Simulation summary

GaNi2Ru (P4/mmm) / MACE-MPA-0 (machine-learned potential) / K_0: 177 GPa
CoHf4Ru3 (Pmmm), biaxial ε_∥ = +1%, (001) plane / PBEsol / unit-cell parameter a: 3.218 Å / unit cell dimension b: 4.547 Å / lattice parameter c: 8.900 Å / density: 13.72 g/cm3 / average distance from each atom to its closest neighbor: 2.733 Å / shortest Co–X distance (X in the first shell): 2.710 Å
In3Os (P42/mnm) / SevenNet-0 (machine-learned potential) (remark: without LO-TO splitting) / maximum zone-center phonon frequency (no LO-TO splitting): 180 1/cm
Co2Ni2Cu3 (Imm2), -1.5% uniaxial strain along [001] / MACE-MPA-0 (machine-learned potential) / cell volume per atom: 11.3 Å3/atom
Ag2ZnGeTe4 (I-42m) / PET-OMAD-S (machine-learned potential) / formation energy per atom: -0.09 eV/atom
Cu2LuO2ScSe2 (P4mm) / HSE06 / cell volume per atom: 15.5 Å3/atom
copper aluminum ditelluride (I-42d), under uniaxial strain of -2.25% in the [001] direction / B3LYP / theoretical bandgap: 2.52 eV; vs expt.: unstrained CuAlTe2 (I-42d): band gap = 2.06 eV
TiNb3S8 (P-3m1), -2% biaxial strain in the (0001) plane / GFN1-xTB (tight binding) (remark: doubtful: the cell isn't fully relaxed) / cell volume per atom: 14.9 Å3/atom
BCdLiN2 (I-4m2) / HSE06 / cell volume per atom: 14.7 Å3/atom
AuKSe (P4/nmm) / HSE06 / theoretical E_g^dir: 0.470 eV / harmonic average of the effective mass of holes over crystal directions: 0.328 mₑ
Ge2Rh2U (Fmmm) / r²SCAN / formation energy per atom: -0.73 eV/atom
UFeAl (P-62m) / PBEsol+SOC (remark: doubtful) / near-Fermi-level density of states (DOS, window half-width ≈ 0.2 eV): 1.834 states/eV per atom / highest spin magnetic moment among all atomic sites: 0.433 μB / maximum absolute m_orb over all atomic sites: 0.409 μB
silver bismuth telluride (R-3m), initial space group R-3m / vdW-DF-cx / near-Fermi-level density of states (DOS, window half-width ≈ 0.4 eV): 0.223 states/eV per atom
Pb3SnTe4 (Cmmm) / r²SCAN / elastic Debye temperature θ_D: 192.7 K
As2Co2Ti (P-3m1), under uniaxial strain of +1.5% in the [1-100] direction / PBEsol / cell volume per atom: 14.3 Å3/atom
In4SnTe4 (Pa-3) / PET-MAD-S 1.6 (machine-learned potential) (remark: without LO-TO splitting) / maximum zone-center phonon frequency (no LO-TO splitting): 187 1/cm
SrRh2SiGe (Fmm2), Fmm2 order / HSE06 (remark: doubtful: it includes the strain energy of another functional's geometry) / formation energy per atom: -1.00 eV/atom
Pb3ZnSSe3 (Cm) / LDA / average electron effective mass: 0.39 mₑ
AuLa2LiO2S2 (P-4m2) / RS-DDH / theoretical bandgap: 2.58 eV
C2Cl16Si6 (P-1) / rVV10 / cell volume per atom: 24.1 Å3/atom
Ag4As2Cd (R-3m) / PET-OMAD-S (machine-learned potential) / cell volume per atom: 18.1 Å3/atom
S8Sb3V (R-3m), using the VSb3Se8 cell parameters / PBEsol+SOC / net magnetization: 0.10 μB per atom
Zr5Al2C3 (R-3m), on the lattice of Ti5Al2C3 / r²SCAN / average distance from each atom to its closest neighbor: 2.286 Å / avg. 1NN shell distance (Zr site): 2.185 Å
MoNb2Ni (Fm-3m), using the Nb2MoRu cell parameters / SOGGA11 / K_0: 169 GPa
Mn2PtNi6 (C2/m) / MS1 (remark: doubtful: it includes the strain energy of another functional's geometry) / formation energy per atom: -0.18 eV/atom
Ag2GeSSe2 (Cmc21) / HSE06 / unit-cell parameter a: 12.45 Å / unit cell dimension b: 7.244 Å / lattice parameter c: 6.575 Å / density: 5.356 g/cm3 / average distance from each atom to its closest neighbor: 2.397 Å / shortest Ag–X distance (X in the first shell): 2.588 Å
pyrochlore O7V2Y2, under 4.5 GPa / PBEsol+DMFT / largest long-lived d-shell local moment in the paramagnetic state: 0.978 μB / max. d-shell μ_inst: 1.520 μB
CGaLi (P63/mmc) / r²SCAN / cell volume per atom: 12.3 Å3/atom
GaInLi2Se4 (I-42m) / HSE06 (remark: doubtful: it relaxed to a cell whose proportions differ from the given one's by over 8%; without LO-TO splitting) / maximum zone-center phonon frequency (no LO-TO splitting): 422 1/cm
CeNi2P2 (I4/mmm), biaxial ε_∥ = +1.6%, (100) plane / PBEsol / cell volume per atom: 14.4 Å3/atom
LuNi5 (P6/mmm) / HSE06 (remark: doubtful: the run may have ended in a false, metastable or unconverged electronic or spin state) / near-Fermi-level density of states (DOS, window half-width ≈ 0.2 eV): 0.351 states/eV per atom / spin polarization ratio near the Fermi energy: -36.96 % / highest spin magnetic moment among all atomic sites: 0.834 μB
CrNbO3 (R-3) / WC / net magnetization: 0.49 μB per atom